Simulation summary

## trigonal Bi2BaS6 [P-31m]
HSE06 hybrid DFT results
calculated band-gap energy: 0.94 eV

## orthorhombic Sn4Ga2Pd2SrBa [Amm2]
rVV10 results
calculated band-gap energy: 0.00 eV

## cubic Zn4HfZr [F-43m], in the ZrTiZn4 lattice
HSE06 hybrid DFT results
calculated band-gap energy: 0.00 eV

## tetragonal InAg2Cu [I4/mmm]
r2SCAN meta-GGA results
calculated band-gap energy: 0.00 eV

## SnSi2Ge2O9 [C2]
DFT (PBEsol) results
calculated band-gap energy: 3.57 eV

## triclinic Zn2Ge2P2SbAs [P1], (001) biaxial strain, ε = +1.6%
r2SCAN meta-GGA results
calculated band-gap energy: 0.65 eV

## tetragonal Au2TaZr5 [P-4m2]
rev-vdW-DF2 results
calculated band-gap energy: 0.00 eV

## BaSr2In [I4/mmm]
HISS results
calculated band-gap energy: 0.00 eV

## CoNi3Si8 [Pm-3m], -0.75% uniaxial strain along [110]
HISS results
calculated band-gap energy: 0.00 eV

## monoclinic WZnS4 [C2/c]
B1WC results
calculated band-gap energy: 0.50 eV

## double perovskite TaAlSr2O6, external pressure of 8 GPa
DD-PBE0 results
calculated band-gap energy: 5.80 eV

## monoclinic Pt2Ti2S6TeSe [Cm]
rVV10 results
calculated band-gap energy: 0.00 eV